Relaxed structures from a DFT study of Te on Ge's site at the perfect screw dislocation in Ge (Fd-3m)

They can include metastable forms and reference structures, such as a clean host or a free molecule. Learned potentials proposed many of the starting structures, and made any amorphous part.

The defect in the dipole's cell (Ge575Te, charge +1, net moment 1 μB), relaxed in r2SCAN:
576
Lattice="21.2816 -19.7002 2.0054 20.7081 19.7002 -2.014 0 0 16.0607" pbc="T T T"
Ge 30.151 10.283 -0.961
Ge 13.866 6.899 -0.657
Ge 27.808 7.042 -0.714
Ge 13.869 9.357 -0.728
Ge 27.823 9.494 -0.733
Ge 16.188 10.192 -0.583
Ge 16.19 12.65 -0.56
Ge 25.484 13.593 -0.595
Ge 18.551 6.13 -0.479
Ge 25.5 6.193 -0.519
Ge 20.863 6.977 -0.459
Ge 20.854 9.436 -0.514
Ge 23.17 10.284 -0.547
Ge 23.166 12.745 -0.512
Ge 18.502 13.498 -0.483
Ge 25.501 3.735 -0.369
Ge 18.482 15.957 -0.366
Ge 23.203 2.881 -0.29
Ge 18.584 3.673 -0.329
Ge 20.788 16.814 -0.333
Ge 20.728 19.269 -0.093
Ge 27.858 -0.408 0.044
Ge 16.449 0.374 -0.027
Ge 40.827 0.393 -0.039
Ge 14.192 -0.478 0.051
Ge 5.844 0.475 0.073
Ge 36.154 3.604 0.074
Te 32.264 3.888 0.052
Ge 25.743 -3.676 0.421
Ge 14.115 -2.941 0.375
Ge 30.095 0.482 0.391
Ge 5.724 2.922 0.357
Ge 28.062 -2.839 0.569
Ge 8.055 3.67 0.62
Ge 11.835 -3.873 0.672
Ge 8.049 6.149 0.725
Ge 11.821 -6.292 0.756
Ge 30.456 -6.972 0.867
Ge 10.359 9.419 1.006
Ge 31.313 9.566 1.043
Ge 9.461 -6.961 1.102
Ge 10.362 6.951 1.088
Ge 31.279 7.142 1.053
Ge 32.769 -6.164 1.212
Ge 12.694 10.194 1.229
Ge 32.755 -3.678 1.303
Ge 28.948 6.311 1.3
Ge 26.663 10.301 1.323
Ge 7.066 -2.77 1.437
Ge 12.758 2.795 1.404
Ge 15.051 6.101 1.4
Ge 17.364 9.388 1.439
Ge 24.341 9.472 1.447
Ge 26.669 12.768 1.364
Ge 15.004 13.496 1.413
Ge 35.08 -2.904 1.522
Ge 28.776 3.89 1.5
Ge 17.372 6.931 1.5
Ge 24.342 7.012 1.498
Ge 19.679 10.236 1.489
Ge 19.672 12.693 1.518
Ge 21.984 13.54 1.517
Ge 4.753 -3.639 1.557
Ge 15.075 3.64 1.556
Ge 22.031 6.161 1.561
Ge 21.959 15.997 1.643
Ge 10.76 -0.568 1.671
Ge 19.753 2.848 1.717
Ge 26.558 2.908 1.694
Ge 22.054 3.702 1.708
Ge 34.967 -0.428 1.777
Ge 37.306 0.359 1.901
Ge 17.54 -0.459 2.043
Ge 24.362 -0.416 2.019
Ge 2.3 0.435 1.964
Ge 12.976 0.367 1.966
Ge 19.84 0.395 1.995
Ge 26.618 0.438 1.954
Ge 6.984 -0.336 2.102
Ge 20.075 -16.852 2.233
Ge 37.159 2.803 2.186
Ge 22.372 -15.989 2.275
Ge 22.227 -3.712 2.31
Ge 17.595 -2.915 2.281
Ge 22.329 -13.532 2.416
Ge 19.948 -7.012 2.437
Ge 22.263 -6.169 2.449
Ge 15.288 -3.755 2.385
Ge 24.531 -2.861 2.36
Ge 4.558 3.74 2.372
Ge 15.325 -13.639 2.531
Ge 17.655 -12.786 2.451
Ge 24.641 -12.688 2.499
Ge 17.641 -10.319 2.517
Ge 24.634 -10.228 2.539
Ge 19.961 -9.473 2.474
Ge 15.302 -6.211 2.524
Ge 26.951 -6.927 2.622
Ge 10.626 -2.89 2.618
Ge 26.95 -9.385 2.683
Ge 29.299 -3.657 2.703
Ge 12.973 -9.48 2.753
Ge 12.987 -7.032 2.751
Ge 29.289 -6.132 2.815
Ge 9.212 3.008 2.752
Ge 9.111 0.6 3.039
Ge 30.064 0.622 3.032
Ge 32.267 3.846 2.986
Ge 32.468 6.271 2.985
Ge 30.137 10.338 3.109
Ge 33.975 -7.05 3.218
Ge 8.291 -6.115 3.186
Ge 11.552 6.112 3.167
Ge 8.313 -3.644 3.287
Ge 31.609 -2.885 3.345
Ge 11.561 3.641 3.313
Ge 13.864 9.396 3.289
Ge 27.818 9.51 3.326
Ge 30.012 3.037 3.403
Ge 13.874 6.93 3.362
Ge 27.806 7.051 3.367
Ge 16.189 10.211 3.419
Ge 16.18 12.672 3.43
Ge 25.481 13.58 3.41
Ge 36.268 -3.735 3.529
Ge 18.546 6.119 3.534
Ge 25.493 6.206 3.516
Ge 20.852 9.428 3.498
Ge 23.167 10.275 3.468
Ge 23.165 12.734 3.5
Ge 18.497 13.51 3.524
Ge 3.552 -2.841 3.621
Ge 16.265 2.812 3.625
Ge 20.858 6.969 3.555
Ge 18.477 15.97 3.638
Ge 38.585 -2.914 3.65
Ge 18.576 3.661 3.686
Ge 25.459 3.749 3.696
Ge 20.783 16.821 3.676
Ge 23.18 2.883 3.762
Ge 38.536 -0.455 3.87
Ge 27.94 -0.35 3.917
Ge 33.936 0.393 3.94
Ge 40.839 0.397 3.939
Ge 20.711 19.276 3.936
Ge 3.393 -0.397 3.959
Ge 20.996 -0.433 4.037
Ge 16.311 0.367 3.996
Ge 23.276 0.427 4.016
Ge 5.648 0.458 4.049
Ge 13.993 -0.492 4.102
Ge 18.801 -16.036 4.227
Ge 23.54 -16.813 4.251
Ge 18.758 -3.741 4.307
Ge 21.063 -2.888 4.287
Ge 31.745 -0.569 4.323
Ge 36.04 3.647 4.323
Ge 18.827 -13.58 4.436
Ge 21.147 -12.731 4.43
Ge 18.785 -6.199 4.439
Ge 25.733 -3.652 4.434
Ge 14.114 -2.939 4.391
Ge 5.733 2.92 4.368
Ge 25.812 -13.505 4.509
Ge 21.135 -10.27 4.484
Ge 16.473 -9.499 4.544
Ge 23.455 -9.426 4.529
Ge 16.471 -7.037 4.517
Ge 23.446 -6.964 4.483
Ge 14.136 -12.801 4.626
Ge 25.766 -6.119 4.583
Ge 11.78 -3.68 4.65
Ge 28.048 -2.789 4.556
Ge 33.729 2.802 4.591
Ge 28.132 -12.689 4.688
Ge 14.155 -10.339 4.694
Ge 28.129 -10.233 4.705
Ge 8.006 3.859 4.673
Ge 11.776 -6.157 4.763
Ge 8.006 6.278 4.755
Ge 30.464 -6.99 4.889
Ge 30.458 -9.45 4.962
Ge 31.3 7.05 5.037
Ge 10.365 9.424 5.021
Ge 10.359 6.964 5.096
Ge 31.328 9.496 5.05
Ge 9.449 -6.913 5.156
Ge 32.818 -6.297 5.214
Ge 32.827 -3.875 5.283
Ge 29 6.182 5.328
Ge 12.694 10.205 5.273
Ge 26.64 10.33 5.35
Ge 7.078 -2.814 5.422
Ge 15.05 6.086 5.412
Ge 17.363 9.388 5.443
Ge 26.648 12.785 5.393
Ge 15.021 13.466 5.435
Ge 35.108 -2.936 5.549
Ge 12.771 2.757 5.451
Ge 28.93 3.706 5.511
Ge 17.37 6.928 5.511
Ge 24.331 7.017 5.526
Ge 24.33 9.476 5.472
Ge 19.68 10.235 5.5
Ge 19.675 12.696 5.523
Ge 21.99 13.546 5.526
Ge 4.761 -3.661 5.558
Ge 15.085 3.619 5.576
Ge 22.022 6.167 5.582
Ge 21.968 16.006 5.647
Ge 9.082 0.549 5.678
Ge 19.736 2.85 5.742
Ge 26.632 2.918 5.705
Ge 22.032 3.709 5.743
Ge 35.19 -0.467 5.84
Ge 37.452 0.368 5.94
Ge 26.805 0.467 5.943
Ge 17.534 -0.463 6.01
Ge 6.865 -0.386 5.965
Ge 24.494 -0.401 6.033
Ge 2.302 0.433 6.021
Ge 19.816 0.395 5.987
Ge 12.859 0.323 6.131
Ge 20.014 -16.849 6.201
Ge 22.335 -15.999 6.257
Ge 22.239 -3.699 6.33
Ge 17.585 -2.917 6.288
Ge 37.276 2.813 6.251
Ge 22.326 -13.541 6.424
Ge 15.281 -3.764 6.404
Ge 24.549 -2.847 6.386
Ge 4.552 3.739 6.365
Ge 17.653 -12.763 6.472
Ge 24.642 -12.697 6.51
Ge 17.646 -10.303 6.537
Ge 19.964 -9.461 6.494
Ge 19.955 -7.003 6.457
Ge 15.3 -6.222 6.531
Ge 22.271 -6.158 6.467
Ge 15.332 -13.599 6.582
Ge 24.63 -10.238 6.551
Ge 26.947 -6.958 6.628
Ge 9.215 2.872 6.617
Ge 12.97 -9.493 6.733
Ge 26.956 -9.423 6.688
Ge 12.977 -7.033 6.714
Ge 29.268 -3.668 6.683
Ge 29.271 -6.14 6.82
Ge 10.627 -3.018 6.785
Ge 32.496 3.642 6.791
Ge 32.52 6.121 6.908
Ge 31.733 -0.614 6.957
Ge 10.729 -0.61 7.063
Ge 30.153 10.286 7.111
Ge 8.265 -6.1 7.232
Ge 31.624 -3.029 7.214
Ge 11.531 6.104 7.174
Ge 33.977 -7.039 7.282
Ge 8.272 -3.637 7.349
Ge 11.52 3.632 7.295
Ge 27.811 7.048 7.331
Ge 13.871 9.355 7.299
Ge 27.821 9.498 7.311
Ge 13.867 6.898 7.371
Ge 16.192 10.185 7.432
Ge 16.198 12.638 7.443
Ge 25.479 13.598 7.442
Ge 36.297 -3.781 7.535
Ge 30.187 2.892 7.464
Ge 25.505 6.197 7.525
Ge 20.85 9.44 7.519
Ge 23.164 10.289 7.49
Ge 23.16 12.75 7.522
Ge 18.507 13.493 7.538
Ge 3.573 -2.842 7.624
Ge 18.548 6.134 7.553
Ge 20.86 6.981 7.578
Ge 18.494 15.95 7.649
Ge 38.598 -2.926 7.672
Ge 16.277 2.821 7.657
Ge 18.579 3.677 7.714
Ge 25.506 3.741 7.708
Ge 20.797 16.811 7.687
Ge 33.883 0.323 7.819
Ge 23.208 2.886 7.77
Ge 38.566 -0.473 7.924
Ge 20.747 19.266 7.921
Ge 3.535 -0.394 7.977
Ge 20.975 -0.43 8.028
Ge 16.449 0.375 8.006
Ge 23.274 0.428 7.988
Ge 40.843 0.395 7.977
Ge 14.192 -0.478 8.084
Ge 27.849 -0.394 8.06
Ge 5.85 0.472 8.096
Ge 23.528 -16.809 8.244
Ge 18.877 -16.026 8.262
Ge 18.752 -3.733 8.319
Ge 21.058 -2.884 8.299
Ge 30.066 0.551 8.335
Ge 36.096 3.617 8.34
Ge 18.842 -13.571 8.446
Ge 21.156 -12.725 8.441
Ge 25.747 -3.671 8.449
Ge 14.116 -2.942 8.407
Ge 5.73 2.92 8.371
Ge 25.814 -13.505 8.528
Ge 21.142 -10.267 8.497
Ge 23.459 -9.425 8.543
Ge 16.464 -7.035 8.535
Ge 23.448 -6.967 8.498
Ge 18.779 -6.193 8.454
Ge 14.144 -12.777 8.644
Ge 16.472 -9.495 8.564
Ge 25.769 -6.133 8.594
Ge 28.066 -2.826 8.594
Ge 33.788 2.736 8.61
Ge 8.059 3.668 8.64
Ge 14.144 -10.309 8.712
Ge 28.125 -10.217 8.749
Ge 11.836 -3.875 8.705
Ge 28.126 -12.669 8.752
Ge 11.822 -6.294 8.791
Ge 8.049 6.146 8.753
Ge 30.461 -6.98 8.896
Ge 30.462 -9.446 8.976
Ge 31.356 6.951 9.004
Ge 10.358 9.412 9.036
Ge 31.362 9.424 9.041
Ge 10.362 6.946 9.117
Ge 9.463 -6.959 9.161
Ge 32.779 -6.186 9.242
Ge 32.788 -3.711 9.331
Ge 28.995 6.28 9.313
Ge 12.695 10.182 9.26
Ge 12.753 2.795 9.436
Ge 29.018 3.863 9.44
Ge 15.048 6.103 9.431
Ge 26.662 10.301 9.361
Ge 26.666 12.769 9.401
Ge 15.029 13.428 9.437
Ge 35.137 -2.997 9.549
Ge 7.062 -2.766 9.476
Ge 17.366 6.937 9.531
Ge 24.344 7.015 9.535
Ge 17.358 9.395 9.47
Ge 24.338 9.475 9.483
Ge 19.673 10.239 9.521
Ge 19.667 12.696 9.549
Ge 4.748 -3.635 9.591
Ge 15.067 3.641 9.589
Ge 22.033 6.164 9.597
Ge 21.978 13.545 9.55
Ge 10.757 -0.567 9.704
Ge 26.729 2.914 9.694
Ge 21.953 16.001 9.676
Ge 35.062 -0.562 9.785
Ge 19.755 2.851 9.759
Ge 22.059 3.704 9.757
Ge 37.363 0.346 9.932
Ge 2.315 0.434 9.984
Ge 12.974 0.367 9.997
Ge 19.84 0.397 10.031
Ge 26.64 0.448 9.984
Ge 17.54 -0.46 10.076
Ge 24.379 -0.404 10.051
Ge 6.978 -0.333 10.136
Ge 20.097 -16.847 10.211
Ge 37.397 2.805 10.206
Ge 22.388 -15.985 10.269
Ge 22.235 -3.705 10.34
Ge 17.594 -2.917 10.313
Ge 22.331 -13.529 10.437
Ge 15.286 -3.761 10.416
Ge 24.541 -2.852 10.388
Ge 4.574 3.741 10.385
Ge 17.664 -12.77 10.485
Ge 24.643 -12.686 10.524
Ge 19.967 -9.466 10.506
Ge 19.954 -7.006 10.467
Ge 22.268 -6.162 10.479
Ge 15.345 -13.618 10.582
Ge 17.649 -10.309 10.551
Ge 24.636 -10.227 10.565
Ge 26.955 -6.927 10.649
Ge 15.3 -6.218 10.555
Ge 10.623 -2.89 10.649
Ge 26.952 -9.385 10.71
Ge 29.313 -3.66 10.721
Ge 12.984 -9.5 10.778
Ge 12.986 -7.049 10.781
Ge 29.294 -6.134 10.84
Ge 9.203 3.008 10.782
Ge 32.611 3.604 10.878
Ge 32.574 6.083 10.93
Ge 30.104 0.585 10.968
Ge 9.107 0.599 11.073
Ge 30.168 10.265 11.096
Ge 8.289 -6.112 11.227
Ge 11.548 6.11 11.199
Ge 33.981 -7.067 11.251
Ge 8.31 -3.64 11.328
Ge 11.553 3.64 11.344
Ge 13.861 9.393 11.325
Ge 27.836 9.484 11.345
Ge 31.635 -2.91 11.356
Ge 30.247 2.979 11.359
Ge 13.871 6.928 11.396
Ge 27.835 7.022 11.374
Ge 25.475 13.583 11.442
Ge 36.323 -3.833 11.538
Ge 25.517 6.197 11.538
Ge 20.846 9.432 11.53
Ge 16.188 10.202 11.462
Ge 23.161 10.28 11.499
Ge 16.182 12.659 11.482
Ge 23.159 12.739 11.533
Ge 18.54 6.124 11.566
Ge 20.853 6.974 11.585
Ge 18.496 13.503 11.563
Ge 38.613 -2.942 11.675
Ge 3.546 -2.837 11.656
Ge 16.257 2.812 11.656
Ge 18.565 3.665 11.717
Ge 25.559 3.739 11.69
Ge 18.478 15.961 11.682
Ge 20.781 16.818 11.718
Ge 23.247 2.885 11.781
Ge 38.589 -0.485 11.887
Ge 27.982 -0.355 11.928
Ge 34.083 0.237 11.903
Ge 3.388 -0.393 11.993
Ge 16.307 0.366 12.026
Ge 23.293 0.43 12.049
Ge 40.882 0.385 11.964
Ge 20.712 19.272 11.982
Ge 13.989 -0.495 12.132
Ge 21.007 -0.428 12.068
Ge 5.643 0.463 12.083
Ge 18.966 -16.027 12.249
Ge 23.564 -16.812 12.251
Ge 18.764 -3.737 12.337
Ge 21.07 -2.883 12.316
Ge 31.807 -0.575 12.253
Ge 36.311 3.631 12.261
Ge 14.111 -2.943 12.42
Ge 5.721 2.924 12.401
Ge 18.856 -13.572 12.46
Ge 25.815 -13.505 12.534
Ge 21.167 -12.72 12.46
Ge 21.147 -10.261 12.514
Ge 16.476 -7.034 12.549
Ge 23.454 -6.958 12.512
Ge 18.79 -6.195 12.47
Ge 25.744 -3.649 12.458
Ge 34.125 2.62 12.526
Ge 14.178 -12.791 12.65
Ge 16.484 -9.494 12.579
Ge 23.465 -9.419 12.559
Ge 25.774 -6.115 12.61
Ge 28.064 -2.792 12.575
Ge 28.133 -12.691 12.716
Ge 14.168 -10.334 12.729
Ge 28.128 -10.235 12.733
Ge 11.777 -3.688 12.678
Ge 7.998 3.859 12.705
Ge 11.776 -6.166 12.787
Ge 8.003 6.278 12.786
Ge 30.46 -6.998 12.917
Ge 30.456 -9.457 12.99
Ge 31.335 6.944 12.972
Ge 31.352 9.426 13.049
Ge 10.356 6.964 13.128
Ge 10.361 9.424 13.054
Ge 9.463 -6.963 13.167
Ge 32.814 -6.313 13.244
Ge 32.826 -3.896 13.311
Ge 29.022 6.165 13.348
Ge 12.689 10.205 13.308
Ge 15.047 6.085 13.444
Ge 26.647 10.32 13.363
Ge 26.652 12.776 13.413
Ge 35.158 -3.091 13.546
Ge 7.071 -2.806 13.454
Ge 12.763 2.756 13.482
Ge 29.072 3.688 13.461
Ge 17.366 6.929 13.547
Ge 24.336 7.012 13.54
Ge 17.36 9.39 13.486
Ge 24.334 9.472 13.493
Ge 19.677 10.236 13.535
Ge 15.016 13.457 13.493
Ge 4.755 -3.657 13.592
Ge 15.077 3.618 13.607
Ge 22.024 6.166 13.603
Ge 19.672 12.696 13.563
Ge 21.987 13.546 13.562
Ge 9.077 0.551 13.713
Ge 26.728 2.908 13.718
Ge 22.047 3.707 13.744
Ge 21.964 16.006 13.688
Ge 35.288 -0.68 13.79
Ge 19.745 2.849 13.756
Ge 37.493 0.331 13.94
Ge 17.534 -0.464 14.038
Ge 6.858 -0.38 14.001
Ge 19.817 0.395 14.013
Ge 26.85 0.456 13.966
Ge 24.521 -0.397 14.061
Ge 2.301 0.433 14.063
Ge 20.142 -16.858 14.214
Ge 12.855 0.322 14.161
Ge 37.5 2.803 14.201
Ge 22.42 -15.995 14.281
Ge 17.585 -2.918 14.317
Ge 15.28 -3.765 14.433
Ge 22.248 -3.694 14.358
Ge 24.562 -2.845 14.414
Ge 4.554 3.74 14.413
Ge 22.343 -13.538 14.454
Ge 17.682 -12.758 14.505
Ge 24.653 -12.692 14.541
Ge 19.976 -9.456 14.525
Ge 19.962 -6.997 14.487
Ge 22.278 -6.154 14.497
Ge 15.373 -13.621 14.588
Ge 17.659 -10.298 14.569
Ge 24.636 -10.235 14.581
Ge 15.299 -6.223 14.56
Ge 26.96 -9.422 14.719
Ge 12.973 -7.033 14.743
Ge 26.947 -6.957 14.658
Ge 29.262 -3.672 14.707
Ge 9.207 2.874 14.652
Ge 12.972 -9.493 14.753
Ge 29.27 -6.141 14.848
Ge 10.626 -3.02 14.811
Ge 31.706 -0.609 14.889
Ge 34.187 2.5 15.048
Ge 32.488 6.38 15.034
Ge 10.726 -0.612 15.092
Ge 8.269 -6.113 15.234
Ge 31.61 -3.018 15.227
Ge 11.529 6.105 15.206
Ge 33.97 -7.038 15.32
Ge 11.514 3.632 15.328
Ge 8.273 -3.646 15.364
Ge 36.287 -3.791 15.608
Ge 33.933 0.147 15.648
Ge 38.589 -2.932 15.715
Ge 3.568 -2.841 15.661
Ge 16.281 2.82 15.68
Ge 29.859 2.816 15.654
Ge 38.547 -0.477 15.965
Ge 3.529 -0.393 16.019
Ge 23.278 0.424 16.009
Ge 20.977 -0.431 16.052
Ge 23.533 -16.81 16.303
Ge 19.039 -16.024 16.262
Ge 18.754 -3.732 16.347
Ge 21.061 -2.885 16.326
Ge 18.866 -13.575 16.475
Ge 21.171 -12.72 16.474
Ge 21.15 -10.264 16.528
Ge 23.449 -6.967 16.529
Ge 18.782 -6.191 16.483
Ge 25.815 -13.503 16.563
Ge 16.477 -9.488 16.593
Ge 23.464 -9.424 16.574
Ge 16.465 -7.029 16.564
Ge 25.769 -6.136 16.625
Ge 14.172 -12.76 16.658
Ge 14.141 -10.286 16.739
Ge 28.127 -12.667 16.786
Ge 28.125 -10.213 16.782
Ge 30.461 -9.44 17.009
